Computed values

We ran EAM (force field) on Fe$_2$Co$_3$Ni$_3$ intermetallic in P4mm (remark: without LO-TO splitting) and found that its highest zone-center phonon frequency is 310 cm-1.